Simulation summary

Ru2Co4Ag (R3m) (on the lattice of Ru2Co4Cu) was studied in optPBE-vdW, where its net magnetic moment μ equals 0.7 Bohr magnetons per atom.

Within MACE-MPA-0 (machine-learned potential), Ba2YZrO6 (C2/m) (+0.75% biaxial strain in the (010) plane) is found to have an elastic strain energy of 1.059 meV/atom and a half-trace of the in-plane stress tensor (compression negative) of 1.361 GPa.

BeCd3TeS3 (Amm2) was studied in PBEsol (remark: doubtful), where its one-third of the trace of the high-frequency dielectric tensor equals 6.833 and its long-wavelength index of refraction (isotropic average) equals 2.614.

Within PBEsol, Nb2Fe3Co (P63/mmc) (at p = 12 GPa) is found to have a net magnetic moment μ of 0.3 Bohr magnetons per atom.